We ran transition-state theory on r²SCAN+rVV10 on tris(methylcyclopentadienyl)yttrium adsorbed on a full inhibitor layer of (dimethylamino)trimethylsilane (bound by SiMe3(NMe2) + H* → SiC3H9* + C2H7N; 2.5 per nm²) on amorphous HfO₂ surface with an OH density of 6.7 nm⁻² (slab cell with a surface area of 1.19 nm²) (remark: not checked against measurements; one patch of a glass that a learned potential made; with estimated vibrations) and found that its Arrhenius activation energy of molecular desorption at 250 °C is 0.78 eV, its log10 of the attempt frequency for molecular desorption in s⁻¹ at 250 °C is 18.2, its 150 °C rate constant for desorption as the intact molecule, as log10(k/s⁻¹) is 8.9, its 250 °C rate constant for desorption as the intact molecule, as log10(k/s⁻¹) is 10.7 and its 350 °C rate constant for desorption as the intact molecule, as log10(k/s⁻¹) is 11.9.
When the reaction N-H* + HfCl4 → N-HfCl3* + HCl on β-Si₃N₄(0001) surface with 6.0 Cl atoms and 6.0 NH groups per nm² (lateral cell area 1.50 nm², under 10 Pa of gas) is calculated with transition-state theory on ωB97M-V//r²SCAN+rVV10 (remark: r2SCAN+rVV10 missed its lab check on sticking probabilities; a lower path may exist; with estimated vibrations), the lg(k/s⁻¹) for the reaction starting from the adsorbed state, 250 °C is -22.1.
We ran optB88-vdW//r²SCAN+rVV10 on the reaction Ru(EtCp)(NC4H4) → C11H12NRu* + H* (by C-H scission; Ru(EtCp)(NC4H4) = (ethylcyclopentadienyl)(pyrrolyl)ruthenium) at a full inhibitor layer of butanethiol (bound by BuSH → C4H9S* + ½ H2; 6.1 per nm²), less one molecule per cell, on clean Cu(111) (slab cell with a surface area of 1.48 nm²) (remark: not checked against measurements) and found that its transition-state energy referenced to the reactants at infinite separation is 2.38 eV, its Ea from the adsorbed state is 3.24 eV, its shift of the transition-state energy by the inhibitor, inhibited less uninhibited surface, each at its best site is 1.93 eV and its reaction energy from the separated reactants to the adsorbed products is 1.85 eV.
When the reaction F* + Hf(MeCp)2Me(OMe) → OMe* + Hf(MeCp)2MeF (Hf(MeCp)2Me(OMe) = methoxo(methyl)bis(methylcyclopentadienyl)hafnium) on a-Al₂O₃ (F coverage: 7.2 nm⁻²) (lateral cell area 2.22 nm², under 10 Pa of gas) is calculated with transition-state theory on ωB97M-V//r²SCAN+rVV10 (remark: not checked against measurements; one patch of a glass that a learned potential made; the slab has a lower form), the EA (Arrhenius) for volatile product desorption at 250 °C is 1.31 eV and the log10 of the rate coefficient for desorption of the gaseous product in s⁻¹ at 250 °C is 6.6.